First-principles data

compound & space group & method & result \\
\hline
Sr5Ge7 & P-62m & DFT (r2SCAN) & absorptive part of the interband relative permittivity at 0.5 eV 21; absorptive part of the interband relative permittivity at 0.75 eV 21; absorptive part of the interband relative permittivity at 1 eV 14; absorptive part of the interband relative permittivity at 1.25 eV 11; absorptive part of the interband relative permittivity at 1.5 eV 9.9; absorptive part of the interband relative permittivity at 2 eV 9.8 \\
MgHfRh2 & P4/mmm & DFT (r2SCAN) & absorptive part of the interband relative permittivity at 0.5 eV 25; absorptive part of the interband relative permittivity at 0.75 eV 59; absorptive part of the interband relative permittivity at 1 eV 61; absorptive part of the interband relative permittivity at 1.25 eV 38; absorptive part of the interband relative permittivity at 1.5 eV 28; absorptive part of the interband relative permittivity at 2 eV 19 \\
KPb2Cl6 & P4_2/mnm & r2SCAN+rVV10 & absorptive part of the interband relative permittivity at 0.5 eV 0.68; absorptive part of the interband relative permittivity at 0.75 eV 1.4; absorptive part of the interband relative permittivity at 1 eV 1.3; absorptive part of the interband relative permittivity at 1.25 eV 0.65; absorptive part of the interband relative permittivity at 1.5 eV 0.50; absorptive part of the interband relative permittivity at 2 eV 1.3 \\
Ba2Ir3ZnSn4 & P-4m2 & DFT (r2SCAN) & absorptive part of the interband relative permittivity at 0.5 eV 78; absorptive part of the interband relative permittivity at 0.75 eV 40; absorptive part of the interband relative permittivity at 1 eV 25; absorptive part of the interband relative permittivity at 1.25 eV 22; absorptive part of the interband relative permittivity at 1.5 eV 20; absorptive part of the interband relative permittivity at 2 eV 17 \\
TiTaC & P3m1 & DFT (r2SCAN) & absorptive part of the interband relative permittivity at 3 eV 15; absorptive part of the interband relative permittivity at 5 eV 11 \\
ordered BaIn1.5Ga0.5 & Cm & DFT (r2SCAN) & absorptive part of the interband relative permittivity at 0.5 eV 29; absorptive part of the interband relative permittivity at 0.75 eV 22; absorptive part of the interband relative permittivity at 1 eV 21; absorptive part of the interband relative permittivity at 1.25 eV 30; absorptive part of the interband relative permittivity at 1.5 eV 28; absorptive part of the interband relative permittivity at 2 eV 31 \\
LaYIr2B2N2 & P4mm & DFT (r2SCAN) & absorptive part of the interband relative permittivity at 0.5 eV 22; absorptive part of the interband relative permittivity at 0.75 eV 25; absorptive part of the interband relative permittivity at 1 eV 22; absorptive part of the interband relative permittivity at 1.25 eV 11; absorptive part of the interband relative permittivity at 1.5 eV 9.8; absorptive part of the interband relative permittivity at 2 eV 9.5 \\
Ag6AuSn & Pmm2 & DFT (r2SCAN) & absorptive part of the interband relative permittivity at 0.5 eV 81; absorptive part of the interband relative permittivity at 0.75 eV 75; absorptive part of the interband relative permittivity at 1 eV 45; absorptive part of the interband relative permittivity at 1.25 eV 36; absorptive part of the interband relative permittivity at 1.5 eV 26; absorptive part of the interband relative permittivity at 2 eV 11 \\
lanthanum antimonide (LaSb) & P4/mmm & r2SCAN+rVV10 & absorptive part of the interband relative permittivity at 3 eV 19; absorptive part of the interband relative permittivity at 5 eV 8.3 \\
FeRh4Zn2Si & P4/mmm & DFT (r2SCAN) & absorptive part of the interband relative permittivity at 3 eV 18; absorptive part of the interband relative permittivity at 5 eV 6.5 \\
Ba3Pd3Ga8 & Immm & DFT (r2SCAN) & absorptive part of the interband relative permittivity at 0.5 eV 41; absorptive part of the interband relative permittivity at 0.75 eV 30; absorptive part of the interband relative permittivity at 1 eV 26; absorptive part of the interband relative permittivity at 1.25 eV 23; absorptive part of the interband relative permittivity at 1.5 eV 26; absorptive part of the interband relative permittivity at 2 eV 23 \\
SrPt2Bi2 & P2_1/m & r2SCAN+rVV10 & absorptive part of the interband relative permittivity at 0.5 eV 75; absorptive part of the interband relative permittivity at 0.75 eV 47; absorptive part of the interband relative permittivity at 1 eV 32; absorptive part of the interband relative permittivity at 1.25 eV 22; absorptive part of the interband relative permittivity at 1.5 eV 16; absorptive part of the interband relative permittivity at 2 eV 12 \\
La6Zn5Ge & Cmmm & DFT (r2SCAN) & absorptive part of the interband relative permittivity at 0.5 eV 61; absorptive part of the interband relative permittivity at 0.75 eV 34; absorptive part of the interband relative permittivity at 1 eV 38; absorptive part of the interband relative permittivity at 1.25 eV 37; absorptive part of the interband relative permittivity at 1.5 eV 31; absorptive part of the interband relative permittivity at 2 eV 21 \\
YCo3 & R-3m & DFT (r2SCAN) & absorptive part of the interband relative permittivity at 0.5 eV 77; absorptive part of the interband relative permittivity at 0.75 eV 58; absorptive part of the interband relative permittivity at 1 eV 40; absorptive part of the interband relative permittivity at 1.25 eV 33; absorptive part of the interband relative permittivity at 1.5 eV 30; absorptive part of the interband relative permittivity at 2 eV 24 \\
Cu4Ag & P4/nmm & DFT (r2SCAN) & absorptive part of the interband relative permittivity at 0.5 eV 27; absorptive part of the interband relative permittivity at 0.75 eV 10; absorptive part of the interband relative permittivity at 1 eV 3.5; absorptive part of the interband relative permittivity at 1.25 eV 1.6; absorptive part of the interband relative permittivity at 1.5 eV 1.4; absorptive part of the interband relative permittivity at 2 eV 6.3 \\
Zr2TiC2 & C2/m & DFT (r2SCAN) & absorptive part of the interband relative permittivity at 0.5 eV 34; absorptive part of the interband relative permittivity at 0.75 eV 33; absorptive part of the interband relative permittivity at 1 eV 29; absorptive part of the interband relative permittivity at 1.25 eV 21; absorptive part of the interband relative permittivity at 1.5 eV 17; absorptive part of the interband relative permittivity at 2 eV 11 \\
YFeSi3 & I4mm & DFT (r2SCAN) & absorptive part of the interband relative permittivity at 0.5 eV 18; absorptive part of the interband relative permittivity at 0.75 eV 27; absorptive part of the interband relative permittivity at 1 eV 32; absorptive part of the interband relative permittivity at 1.25 eV 26; absorptive part of the interband relative permittivity at 1.5 eV 26; absorptive part of the interband relative permittivity at 2 eV 28 \\
Ni2AgGa2 & P4/mbm & DFT (r2SCAN) & absorptive part of the interband relative permittivity at 3 eV 13; absorptive part of the interband relative permittivity at 5 eV 11 \\
CaPd4Sn6 & I-42m & DFT (r2SCAN) & absorptive part of the interband relative permittivity at 0.5 eV 99; absorptive part of the interband relative permittivity at 0.75 eV 67; absorptive part of the interband relative permittivity at 1 eV 25; absorptive part of the interband relative permittivity at 1.25 eV 18; absorptive part of the interband relative permittivity at 1.5 eV 23; absorptive part of the interband relative permittivity at 2 eV 18 \\
CuAgIn2 & Amm2 & DFT (r2SCAN) & absorptive part of the interband relative permittivity at 0.5 eV 89; absorptive part of the interband relative permittivity at 0.75 eV 86; absorptive part of the interband relative permittivity at 1 eV 41; absorptive part of the interband relative permittivity at 1.25 eV 24; absorptive part of the interband relative permittivity at 1.5 eV 19; absorptive part of the interband relative permittivity at 2 eV 19 \\
Sr2Rh3PtSn4 & P-4m2 & DFT (r2SCAN) & absorptive part of the interband relative permittivity at 0.5 eV 100; absorptive part of the interband relative permittivity at 0.75 eV 52; absorptive part of the interband relative permittivity at 1 eV 30; absorptive part of the interband relative permittivity at 1.25 eV 22; absorptive part of the interband relative permittivity at 1.5 eV 14; absorptive part of the interband relative permittivity at 2 eV 10 \\
YFeAl2 & Cmcm & DFT (r2SCAN) & absorptive part of the interband relative permittivity at 0.5 eV 33; absorptive part of the interband relative permittivity at 0.75 eV 25; absorptive part of the interband relative permittivity at 1 eV 24; absorptive part of the interband relative permittivity at 1.25 eV 27; absorptive part of the interband relative permittivity at 1.5 eV 28; absorptive part of the interband relative permittivity at 2 eV 20 \\
HfRhPtIn & F-43m & DFT (r2SCAN) & absorptive part of the interband relative permittivity at 0.5 eV 32; absorptive part of the interband relative permittivity at 0.75 eV 32; absorptive part of the interband relative permittivity at 1 eV 40; absorptive part of the interband relative permittivity at 1.25 eV 20; absorptive part of the interband relative permittivity at 1.5 eV 11; absorptive part of the interband relative permittivity at 2 eV 6.3 \\
TiRhAl & P-62m & DFT (r2SCAN) & absorptive part of the interband relative permittivity at 3 eV 17; absorptive part of the interband relative permittivity at 5 eV 9.2 \\